zirconium in No. 194, point defect In_Zr by r2SCAN -> magnetic moment of In 0 μB, relaxation volume -3.5 Å³, shortest In-Zr distance 3.17 Å
cobalt metal in No. 225, indium as a solute on the (111) face, In substituting for a surface-layer Co atom at the foot of the close-packed B-type step (triangular microfacet) on unreconstructed vicinal (332), terrace width 11.3 Å, one In per 7.3 Å of step by r2SCAN+rVV10 on rescaled PBEsol geometries -> magnetic moment of In 0.1 μB